Simulation summary

Task: estimate the PET-OMat-S (machine-learned potential) result for As₂Ga₃InSb₂ (Cm, #8).
Answer: bulk modulus B0 47 GPa

Q: What does GGA-PBEsol give for Mg₂O₈P₂Sr (P3̄, #147)?
A: The bulk modulus B0 is 79 GPa.

Task: estimate the SevenNet-l3i5 (machine-learned potential) result for F₄O₂Rb₂Te (I4/m, #87).
Answer: bulk modulus B0 10 GPa

Task: estimate the GGA-PBEsol result for NiPdPt₁₀ (Cm, #8).
Answer: bulk modulus B0 269 GPa